Formula & Space group & System & Functional & Nuclear quadrupole coupling constant C_Q of ⁷³Ge [MHz] & Voronoi spin population of the atom [electrons] \\
\hline
rutile GeO2 & P42/mnm & Cr on Ge's site, charge -1, spin 3/2, about D2h symmetry, nucleus: Ge with 6 O at 1.86 to 1.94 Å, 3.41 Å from the atom with the most spin, mean of 4 alike & DD-PBE0 on HSE06 geometries & 12.1 & 0.002 \\